First-principles data

[r²SCAN] rhombohedral Mg2O6ScTa (R3): magnetization M = 0.00 μB/atom
[r²SCAN] (310) beta-Mn-type Al2CW3 surface: work function φ = 4.39 eV